Calculated properties

At the LAK on r2SCAN+rVV10 geometries level, 2H-WS2 (P63/mmc) substitutionally doped with nitrogen to 5.7×10²⁰ cm⁻³ (1.56% of the sulfur sites) (layered crystal in bulk form, neutral dopant superlattice, r2SCAN+rVV10 cell parameters of the undoped host, SOC excluded) (remark: not checked against measurements) shows a free-hole-to-acceptor ratio p/N_A of 1.
At the HSE06 on r2SCAN geometries level, In-doped SiGe (F-43m, 6.25% of Si sites substituted, 1.5×10²¹ cm⁻³) (long-range-ordered alloy, regularly spaced neutral dopants, constrained to the pristine r2SCAN cell, no SO coupling) (remark: not checked against measurements) shows a free-hole-to-acceptor ratio p/N_A of 1 and a calculated host E_g without dopants of 1.091 eV.
According to TASK on r2SCAN geometries, Ga-doped Si3Ge (P-4m2, 1.5×10²¹ cm⁻³, 12.5% of Ge sites substituted) (long-range-ordered alloy, regularly spaced neutral dopants, constrained to the pristine r2SCAN cell, no SO coupling) (remark: not checked against measurements) has a free-hole-to-acceptor ratio p/N_A of 1.
According to LAK on r2SCAN geometries, diamond-structure Ge (Fd-3m) in which B replaces 0.463% of the atoms (N_B = 2.0×10²⁰ cm⁻³) (non-SOC calculation, ordered array of neutral impurities, host at its undoped r2SCAN lattice constants, conduction band edge defined at L) (remark: not checked against measurements) has a free-hole-to-acceptor ratio p/N_A of 1.
According to TASK on r2SCAN geometries, SiGe (F-43m) with Al on 3.7% of the Si sites (8.7×10²⁰ cm⁻³) (ordered alloy, periodic array of neutral dopants, at the undoped r2SCAN lattice, no spin-orbit coupling) (remark: not checked against measurements) has a free-hole-to-acceptor ratio p/N_A of 1.
According to r2SCAN meta-GGA, boron-doped Si3Ge (P-4m2) containing 2.5×10²⁰ cm⁻³ of substitutional B_Si (0.694% of that sublattice) (ordered alloy, periodic array of neutral dopants, site beside 4 Si, at the undoped r2SCAN lattice, site symmetry -42m, no spin-orbit coupling) (remark: not checked against measurements; another form is close in energy, and other methods may prefer it) has a free-hole-to-acceptor ratio p/N_A of 1.
According to TASK on r2SCAN geometries, diamond-structure Si (Fd-3m) in which Ga replaces 0.781% of the atoms (N_Ga = 3.9×10²⁰ cm⁻³) (periodic dopants in the neutral charge state, lattice vectors of the r2SCAN-relaxed undoped host, spin-orbit effects omitted) (remark: not checked against measurements) has a free-hole-to-acceptor ratio p/N_A of 1.
According to HSE06 on r2SCAN geometries, InP (space group F-43m) doped with 6.1×10²⁰ cm⁻³ Be occupying 3.12% of the In sublattice (neutral dopant repeated periodically, cell clamped at the dopant-free r2SCAN+rVV10 lattice, SO coupling ignored) (remark: not checked against measurements) has a free-hole-to-acceptor ratio p/N_A of 1 and a calculated host E_g without dopants of 1.393 eV.
At the r2SCAN meta-GGA level, GaAs (space group F-43m) doped with 6.9×10²⁰ cm⁻³ Ge occupying 3.12% of the As sublattice (periodic dopants in the neutral charge state, lattice vectors of the r2SCAN-relaxed undoped host, spin-orbit effects omitted) (remark: not checked against measurements) shows a free-hole-to-acceptor ratio p/N_A of 1.
According to LAK on r2SCAN+rVV10 geometries, 2H-WS2 (P63/mmc) with Nb on 2% of the W sites (3.7×10²⁰ cm⁻³) (bulk layered crystal, periodic array of neutral dopants, at the undoped r2SCAN+rVV10 lattice, no spin-orbit coupling) (remark: not checked against measurements) has a free-hole-to-acceptor ratio p/N_A of 1.
According to TASK on r2SCAN geometries, gallium-doped 4H-SiC (P6_3mc) containing 1.0×10²¹ cm⁻³ of substitutional Ga_Si (2.08% of that sublattice) (neutral dopant in a periodic supercell, hexagonal site with 4 C neighbors, undoped r2SCAN lattice parameters, 3m site symmetry, without SOC) (remark: not checked against measurements; another form is close in energy, and other methods may prefer it) has a free-hole-to-acceptor ratio p/N_A of 1.
According to TASK on r2SCAN geometries, heavily Mg-doped GaN (P6₃mc) at a doping level of 9.2×10²⁰ cm⁻³ (2.08% of Ga replaced) (periodic dopants in the neutral charge state, lattice vectors of the r2SCAN-relaxed undoped host, spin-orbit effects omitted) (remark: not checked against measurements) has a free-hole-to-acceptor ratio p/N_A of 1.